DFT results

## Ru2NiAl3 (space group Cmmm), Fe-on-Ru substitution (Fe_Ru), 12.5% Fe-doped
GGA-PBEsol results
length of lattice vector a: 4.087 Å
unit-cell edge length b: 12.29 Å
c: 3.007 Å
⟨dNN⟩ (dopant site, 14-fold coordination): 2.690 Å
ΔV/V (per-atom volumes): -1.096 %

## MgCd2Se3 (space group P2_1), Cu-on-Mg substitution (Cu_Mg), substituted fraction x = 1/4
r²SCAN results
length of lattice vector a: 4.304 Å
unit-cell edge length b: 6.966 Å
c: 11.19 Å
⟨dNN⟩ (dopant site, 4-fold coordination): 2.433 Å
ΔV/V (per-atom volumes): -1.952 %